formula & space group & method & enthalpy of mixing ΔH$_{mix}$ from the P63/mmc end members SrAuP and CaAuP [meV/atom] \\
\hline
Sr3CaAu4P4 & C2/m & HSE06 & 4.494 \\
strontium calcium gold phosphide SrCaAu$_2$P$_2$ & Imm2 & CAM-B3LYP & 9.655 \\